Simulation summary

Mo4GaGe (P4/mmm) was studied in DFT-PBEsol, where its mean atomic volume equals 14.9 Å³ per atom.
PtPdIn (C2/m) was studied in PET-OMAD-S (machine-learned potential) (remark: without LO-TO splitting), where its highest Γ-point phonon frequency equals 189 1/cm.
RhTeS2 (C2/m) was studied in DFT (LDA), where its heat of formation equals -0.42 eV/atom.
MAX-phase Zr2InN was studied in hybrid DFT (HSE06), where its mean atomic volume equals 17.3 Å³ per atom.